Computed values

reaction SiCl4* → SiCl3* + Cl* on Si-terminated PtSi(011) (axes b < a < c) precovered with 3.8 PF3 per nm², 1.58 nm² cell by harmonic transition-state theory on optB88-vdW//rev-vdW-DF2 (remark: the same calculation in rev-vdW-DF2 missed its lab check on clean surfaces' barriers; the layer has a lower arrangement that the search missed; the barrier may be too high, as the path starts above the reactants' lowest state; the surface itself rearranges; the layer rearranges into a higher form than its reference, and a lower one may exist; may be too fast, as any rise to the separated fragments isn't counted) → lg(k_fwd/s⁻¹) at 200 °C 1.1, lg(k_fwd/s⁻¹) at 300 °C 3.0, lg(k_fwd/s⁻¹) at 400 °C 4.4, log10 of the unblocked reaction probability per gas-surface encounter at 300 °C (no blocking by the layer) -8.4
reaction Mo((CH3)3CN)2Cl2* → Mo(CH3C(CH2)(CH3)N)((CH3)3CN)Cl2* + H* on Mo(110) precovered with 11.4 H per nm², 1.75 nm² cell by harmonic transition-state theory on rev-vdW-DF2 (remark: this method missed its lab check on clean surfaces' barriers; may be too fast, as any rise to the separated fragments isn't counted) → lg(k_fwd/s⁻¹) at 200 °C 6.1, lg(k_fwd/s⁻¹) at 300 °C 7.3, lg(k_fwd/s⁻¹) at 400 °C 8.1, log10 of the unblocked reaction probability per gas-surface encounter at 300 °C (no blocking by the layer) 0.0
CH2C* → CHC* + H* on Al/Cu-terminated η2-CuAl(001) (axes b < c < a) by harmonic transition-state theory on r2SCAN+rVV10//rev-vdW-DF2 (remark: the same calculation in rev-vdW-DF2 missed its lab check on barriers) → lg(k_fwd/s⁻¹) at 200 °C 3.3, lg(k_fwd/s⁻¹) at 300 °C 5.0, lg(k_fwd/s⁻¹) at 400 °C 6.2, base-10 logarithm of the per-site reverse rate constant in s⁻¹ at 300 °C and unit coverages 7.4
reaction Mo(Cp)* → Mo(cyclo[CCHCHCHCH])* + H* on Si-terminated Mo5Si3(110) by harmonic transition-state theory on optB88-vdW//rev-vdW-DF2 (remark: the same calculation in rev-vdW-DF2 missed its lab check on barriers) → lg(k_fwd/s⁻¹) at 200 °C -2.8, lg(k_fwd/s⁻¹) at 300 °C -0.2, lg(k_fwd/s⁻¹) at 400 °C 1.7, base-10 logarithm of the per-site reverse rate constant in s⁻¹ at 300 °C and unit coverages 5.1
Si3H8* → SiH3SiHSiH3* + H*, Ni/Si-terminated NiSi(111), 1.9 acac nm⁻² precoverage, 1.54 nm² cell, acac: acetylacetonate by harmonic transition-state theory on r2SCAN+rVV10//rev-vdW-DF2 (remark: the same calculation in rev-vdW-DF2 missed its lab check on clean surfaces' barriers; an adsorbed state may be short-lived) → lg(k_fwd/s⁻¹) at 200 °C 13.0, lg(k_fwd/s⁻¹) at 300 °C 13.1, lg(k_fwd/s⁻¹) at 400 °C 13.0
reaction CH* → C* + H* on Ni-terminated δ-Ni2Si(100) (axes b < a < c) precovered with 13.4 Si per nm², 1.05 nm² cell by harmonic transition-state theory on RPBE//rev-vdW-DF2 → lg(k_fwd/s⁻¹) at 200 °C -6.6, lg(k_fwd/s⁻¹) at 300 °C -3.1, lg(k_fwd/s⁻¹) at 400 °C -0.6
Co(CO)3(NO)* → Co(CO)2(NO)* + CO* on Si-terminated CoSi2(111) with 2.7 N(CH3)2 nm⁻² preadsorbed, 1.12 nm² cell by harmonic transition-state theory on optB88-vdW//rev-vdW-DF2 (remark: the same calculation in rev-vdW-DF2 missed its lab check on clean surfaces' barriers; DFT didn't follow the whole path; may be too fast, as any rise to the separated fragments isn't counted) → lg(k_fwd/s⁻¹) at 200 °C 4.6, lg(k_fwd/s⁻¹) at 300 °C 5.6, lg(k_fwd/s⁻¹) at 400 °C 6.3
reaction SiH3Cl* → SiH3* + Cl* on Si-terminated IrSi(011) (axes b < a < c) precovered with 2.5 CH2CHCH2 per nm², 1.57 nm² cell by harmonic transition-state theory on RPBE//rev-vdW-DF2 (remark: the saddle has no imaginary mode on a rigid slab; the layer rearranges into a higher form than its reference, and a lower one may exist; the saddle is mainly another motion than the bond's breaking; further bonds break past the saddle; the reactant is unbound in this method, so this means little) → lg(k_fwd/s⁻¹) at 200 °C 1.7, lg(k_fwd/s⁻¹) at 300 °C 3.4, lg(k_fwd/s⁻¹) at 400 °C 4.6
reaction Ir(EtCp)(cod)* → Ir(cod)* + (EtCp)* on Ir(211) precovered with 1.1 (EtCp) per nm², 1.82 nm² cell, cod: 1,5-cyclooctadiene by harmonic transition-state theory on rev-vdW-DF2 (remark: this method missed its lab check on clean surfaces' barriers; the layer rearranges into a higher form than its reference, and a lower one may exist; an adsorbate's ring lies on the surface, and has nearly left its metal; the barrier may be far too high, as the path may not begin at the reactant's lowest pose; the search may have missed a lower arrangement of the layer; the path may rise further; only an estimate, as no saddle converged; may be too fast, as any rise to the separated fragments isn't counted) → lg(k_fwd/s⁻¹) at 200 °C -19.2, lg(k_fwd/s⁻¹) at 300 °C -13.1, lg(k_fwd/s⁻¹) at 400 °C -8.9
the reaction MoBr2* → MoBr* + Br* on Mo/Si-terminated tetragonal MoSi2(110) by harmonic transition-state theory on RPBE//rev-vdW-DF2 → lg(k_fwd/s⁻¹) at 200 °C 1.8, lg(k_fwd/s⁻¹) at 300 °C 3.7, lg(k_fwd/s⁻¹) at 400 °C 5.1, base-10 logarithm of the per-site reverse rate constant in s⁻¹ at 300 °C and unit coverages 6.2
reaction Ti(CH3)2Cp2* + H* → Ti(CH3)Cp2* + CH4* on Si/Ti-terminated C54-TiSi2(131) (axes a < b < c) by harmonic transition-state theory on optB88-vdW//rev-vdW-DF2 (remark: the same calculation in rev-vdW-DF2 missed its lab check on barriers; only an estimate, as no saddle converged) → lg(kf/s⁻¹) at 200 °C, site-normalised, unit coverages 4.0, lg(kf/s⁻¹) at 300 °C, site-normalised, unit coverages 5.9, lg(kf/s⁻¹) at 400 °C, site-normalised, unit coverages 7.2
the reaction Ni(tmeda)Cl2* → NiCl2* + tmeda* on Al-terminated Ni2Al3(10-11), tmeda: tetramethylethylenediamine by harmonic transition-state theory on r2SCAN+rVV10//rev-vdW-DF2 (remark: the same calculation in rev-vdW-DF2 missed its lab check on barriers; may be bound too weakly, as this method favours another spin; it probably has a faster way to split; no saddle, and the path may rise further) → lg(k_fwd/s⁻¹) at 200 °C 8.7, lg(k_fwd/s⁻¹) at 300 °C 9.4, lg(k_fwd/s⁻¹) at 400 °C 9.9, base-10 logarithm of the per-site reverse rate constant in s⁻¹ at 300 °C and unit coverages 7.7, log10 γ at 300 °C, γ = reaction probability per gas-surface collision 0.0
Mo(NH3)(PF3)4* → Mo(PF3)4* + NH3* on the Mo/N-terminated β-Mo2N(001) surface by harmonic transition-state theory on RPBE//rev-vdW-DF2 (remark: further bonds break past the saddle) → lg(k_fwd/s⁻¹) at 200 °C 6.3, lg(k_fwd/s⁻¹) at 300 °C 7.5, lg(k_fwd/s⁻¹) at 400 °C 8.3
reaction Al(C2H5)3Cl* + ZrCpCl2* → Zr(C2H5)CpCl2* + Al(C2H5)2Cl* on Al-terminated D023-ZrAl3(110) by harmonic transition-state theory on optB88-vdW//rev-vdW-DF2 (remark: the same calculation in rev-vdW-DF2 missed its lab check on barriers; further bonds break past the saddle) → lg(kf/s⁻¹) at 200 °C, site-normalised, unit coverages -2.6, lg(kf/s⁻¹) at 300 °C, site-normalised, unit coverages -0.1, lg(kf/s⁻¹) at 400 °C, site-normalised, unit coverages 1.6
reaction Ru(chd)(CO)3* → Ru(chd)(CO)2* + CO* on Al-terminated RuAl(100) precovered with 14.9 Al per nm², 1.61 nm² cell, chd: 1,3-cyclohexadiene by harmonic transition-state theory on optB88-vdW//rev-vdW-DF2 (remark: the same calculation in rev-vdW-DF2 missed its lab check on clean surfaces' barriers; the surface itself rearranges; the saddle has no imaginary mode on a rigid slab; the layer is metastable; may be too fast, as any rise to the separated fragments isn't counted) → lg(k_fwd/s⁻¹) at 200 °C 11.1, lg(k_fwd/s⁻¹) at 300 °C 11.3, lg(k_fwd/s⁻¹) at 400 °C 11.4
CpH(ads) → Cp(ads) + H(ads) on Rh(100) by harmonic transition-state theory on r2SCAN+rVV10//rev-vdW-DF2 (remark: the same calculation in rev-vdW-DF2 missed its lab check on barriers) → lg(k_fwd/s⁻¹) at 200 °C 12.2, lg(k_fwd/s⁻¹) at 300 °C 12.4, lg(k_fwd/s⁻¹) at 400 °C 12.5, base-10 logarithm of the per-site reverse rate constant in s⁻¹ at 300 °C and unit coverages 3.8, log10 γ at 300 °C, γ = reaction probability per gas-surface collision 0.0
the reaction HfNI3* → HfI3* + N* on Hf/N-terminated HfN(100) by harmonic transition-state theory on r2SCAN+rVV10//rev-vdW-DF2 (remark: the same calculation in rev-vdW-DF2 missed its lab check on barriers; further bonds break past the saddle) → lg(k_fwd/s⁻¹) at 200 °C -22.2, lg(k_fwd/s⁻¹) at 300 °C -16.2, lg(k_fwd/s⁻¹) at 400 °C -11.9, base-10 logarithm of the per-site reverse rate constant in s⁻¹ at 300 °C and unit coverages 7.8
dissociation of Si(CH3)3(OC(CH3)(CHC(CH3)(O)))* into acac* and Si(CH3)3* on the Ni(111) surface, acac: acetylacetonate by harmonic transition-state theory on RPBE//rev-vdW-DF2 (remark: the reactant is unbound in this method, so this means little) → lg(k_fwd/s⁻¹) at 200 °C -3.0, lg(k_fwd/s⁻¹) at 300 °C -0.3, lg(k_fwd/s⁻¹) at 400 °C 1.6
the reaction AlH(iPr-amd)* → AlH* + iPr-amd* on Co(0001), iPr-amd: N,N'-diisopropylacetamidinate by harmonic transition-state theory on optB88-vdW//rev-vdW-DF2 (remark: the same calculation in rev-vdW-DF2 missed its lab check on barriers) → lg(k_fwd/s⁻¹) at 200 °C 6.9, lg(k_fwd/s⁻¹) at 300 °C 8.0, lg(k_fwd/s⁻¹) at 400 °C 8.7
NbSi2(10-12) surface reaction Si2Cl6* → SiCl2SiCl3* + Cl* (Si-terminated slab, 13.7 at./nm² of preadsorbed Si), 1.53 nm² cell by harmonic transition-state theory on r2SCAN+rVV10//rev-vdW-DF2 (remark: the same calculation in rev-vdW-DF2 missed its lab check on clean surfaces' barriers; the layer has a lower arrangement that the search missed; may be too fast, as any rise to the separated fragments isn't counted) → lg(k_fwd/s⁻¹) at 200 °C 9.0, lg(k_fwd/s⁻¹) at 300 °C 9.5, lg(k_fwd/s⁻¹) at 400 °C 9.9, log10 γ at 300 °C, γ = reaction probability per gas-surface collision -2.6
reaction Ti(CH3CH(CH2)O)* → Ti* + CH3CH(CH2)O* on Si/Ti-terminated Ti5Si3(0001) by harmonic transition-state theory on RPBE//rev-vdW-DF2 (remark: the barrier may be too low, as DFT didn't follow the whole path) → lg(k_fwd/s⁻¹) at 200 °C -0.4, lg(k_fwd/s⁻¹) at 300 °C 1.9, lg(k_fwd/s⁻¹) at 400 °C 3.5
dissociation of adsorbed SiClI to adsorbed SiCl and I on Sc/Si-terminated ScSi(010) (unit cell with c < a < b) by harmonic transition-state theory on optB88-vdW//rev-vdW-DF2 (remark: the same calculation in rev-vdW-DF2 missed its lab check on barriers) → lg(k_fwd/s⁻¹) at 200 °C 10.7, lg(k_fwd/s⁻¹) at 300 °C 11.1, lg(k_fwd/s⁻¹) at 400 °C 11.3
elementary step W(CH3)6* → W(CH2)(CH3)5* + H* on the Si termination of tetragonal WSi2(112) at 4.8 nm⁻² I precoverage, 1.24 nm² cell by harmonic transition-state theory on r2SCAN+rVV10//rev-vdW-DF2 (remark: the same calculation in rev-vdW-DF2 missed its lab check on clean surfaces' barriers; the surface itself rearranges; the layer rearranges into a higher form than its reference, and a lower one may exist; a lower path, on which other bonds change too, may exist; only an estimate, as no saddle converged; may be too fast, as any rise to the separated fragments isn't counted) → lg(k_fwd/s⁻¹) at 200 °C -13.5, lg(k_fwd/s⁻¹) at 300 °C -9.1, lg(k_fwd/s⁻¹) at 400 °C -6.0, log10 of the unblocked reaction probability per gas-surface encounter at 300 °C (no blocking by the layer) -22.1
the reaction Ta(CH3)3Cl2* → Ta(CH3)3Cl* + Cl* on Si-terminated TaSi2(10-12) precovered with 17.7 Ta per nm², 1.53 nm² cell by harmonic transition-state theory on r2SCAN+rVV10//rev-vdW-DF2 (remark: the same calculation in rev-vdW-DF2 missed its lab check on clean surfaces' barriers; the surface itself rearranges; it may split as it lands; the layer has a lower arrangement that the search missed; the barrier may be far too high, as the path may not begin at the reactant's lowest pose; may be too fast, as any rise to the separated fragments isn't counted) → lg(k_fwd/s⁻¹) at 200 °C 9.9, lg(k_fwd/s⁻¹) at 300 °C 10.4, lg(k_fwd/s⁻¹) at 400 °C 10.7